Formula, Symmetry, Method, Tc (isotropic Migdal–Eliashberg) [K]
ScZrCo4Si4, P4/mmm, isotropic Eliashberg theory in PBEsol, 0.0
ScZrMoAl3, R-3m, isotropic Eliashberg theory in PBEsol, 0.1